Task: estimate the r2SCAN meta-GGA result for ordered Zn0.5Cd0.5SnP1.5As0.5 (P1) (biaxial ε_∥ = +2%, (001) plane).
Answer: atomic volume 25 Å3/atom

Task: estimate the PET-OMat-S (machine-learned potential) result for Pb4MgSe4Te (Imm2) (on the lattice of Hg4MgSe4Te) (remark: without LO-TO splitting).
Answer: ω_max(Γ) 386 cm-1

Q: What does r2SCAN meta-GGA give for Sr6SiO8 (Fm-3m)?
A: The conduction-band effective mass is 0.44 m₀.

Task: estimate the mBEEF result for ordered PbS0.4Se0.6 (I4/mmm) (biaxial ε_∥ = +1.5%, (001) plane).
Answer: atomic volume 29 Å3/atom